First-principles data

When [CuF(OH)(H₂O)₃] in aqueous solution (square pyramidal, doublet) is calculated with ωB97M-V/SMD//B3LYP-D4 with no outer waters, the Wiberg bond order from Cu to F is 0.21, the Wiberg bond order from Cu to hydroxide is 0.32, the lowest Wiberg bond order from Cu to water is 0.07 and the highest Wiberg bond order from Cu to water is 0.14.

We ran ωB97M-V/SMD//B3LYP-D4 with no outer waters on [CuF(H₂O)₂] in aqueous solution (T-shaped, singlet) and found that its Wiberg bond order from Cu to F is 0.23, its lowest Wiberg bond order from Cu to water is 0.05 and its highest Wiberg bond order from Cu to water is 0.18.